* Nb4Sn3 [I4/mmm]: rMS-RPBEl (remark: doubtful: it includes the strain energy of another functional's geometry) formation energy -0.19 eV per atom